cobalt nickel silicide (Co3NiSi8) (R-3m) | DFT (PBEsol) | DOS near EF (about ±0.4 eV): 0.278 states/eV per atom
Ca3BiVO7 (I4mm) | DFT (PBE) | DOS near EF (about ±0.4 eV): 0.190 states/eV per atom | degree of spin polarisation around EF: 62.69 % | highest spin magnetic moment among all atomic sites: 0.930 μ_B
titanium ruthenium platinum silicide (TiRuPt2Si8) (P2/m), at 4 GPa | AM05 | DOS near EF (about ±0.4 eV): 0.383 states/eV per atom
hafnium zirconium titanium nitride (Hf2Zr3Ti2N7) (C2/m) | DFT (PBE) | DOS near EF (about ±0.4 eV): 0.365 states/eV per atom
hafnium zirconium niobium selenide (HfZr2NbSe8) (Pmm2) | DFT-LDA (remark: doubtful) | DOS near EF (about ±0.4 eV): 0.392 states/eV per atom
W7CrN8 (P3m1) | DFT (PBE) | DOS near EF (about ±0.4 eV): 0.416 states/eV per atom
tungsten molybdenum vanadium telluride (WMo2VTe8) (Pm) | optB88-vdW | DOS near EF (about ±0.4 eV): 0.399 states/eV per atom
hafnium niobium aluminum carbide (Hf3Nb3Al2C4) (P3m1), at 6 GPa | r2SCAN meta-GGA | DOS near EF (about ±0.4 eV): 0.296 states/eV per atom
Cu-Al compound Cu15Al4 (P4/mmm), +1.5% biaxial strain in the (001) plane | r2SCAN meta-GGA | DOS near EF (about ±0.4 eV): 0.294 states/eV per atom | ΔE vs. the undeformed cell: 2.370 meV/atom | average in-plane normal stress (+ tensile, − compressive): 1.895 GPa
tantalum iron silicide (TaFe6Si6) (Cmmm) | DFT (PBE) (remark: doubtful) | DOS near EF (about ±0.4 eV): 0.833 states/eV per atom | highest spin magnetic moment among all atomic sites: 1.337 μ_B
Fe3NiB2 (Cmcm), +1% biaxial strain in the (001) plane | DFT (PBEsol) | DOS near EF (about ±0.4 eV): 0.817 states/eV per atom | degree of spin polarisation around EF: -16.64 % | highest spin magnetic moment among all atomic sites: 1.849 μ_B | ΔE vs. the undeformed cell: 2.524 meV/atom | average in-plane normal stress (+ tensile, − compressive): 4.697 GPa
AlSb2PTe5 (P-3m1), P-3m1 order with 0% unlike pairs | DFT-LDA | DOS near EF (about ±0.4 eV): 0.466 states/eV per atom